| Compound | System | Method | Remark | Energy of the quartet relative to the doublet [kJ/mol] |
|---|---|---|---|---|
| gaseous ZrF | - | ωB97M(2)//PBE0-D3(BJ) | a ground state's spin is unsure | 16.1 |
| gaseous RuOF | - | PBE0-D3(BJ) | a ground state's spin is unsure | 9.2 |
| gaseous CoCp2 | - | PBE0-D3(BJ)//ωB97X-D3(BJ) | - | 9.6 |
| gaseous IrI4 | - | ωB97M(2)//PBE0-D3(BJ) | - | 49.1 |
| gaseous Ni(CH3N(CH3)CHCH(CH3)O)(dmap) | dmap: 1-dimethylamino-2-propoxide | PBE0-D3(BJ)//ωB97X-V | spin-contaminated | 41.8 |
| gaseous CoHCl3 | - | PBE0-D3(BJ)//ωB97X-D3(BJ) | spin-contaminated; a species has a lower, rearranged form | 25.3 |
| gaseous Co(EtCp)2 | - | PBE0-D3(BJ) | a ground state's spin is unsure | 21.3 |
| gaseous Mn(CO)4 | - | ωB97M-V//PBE0-D3(BJ) | a ground state's spin is unsure | 8.3 |
| gaseous Ta(OH)2 | - | PBE0-D3(BJ) | a ground state's spin is unsure | -8.7 |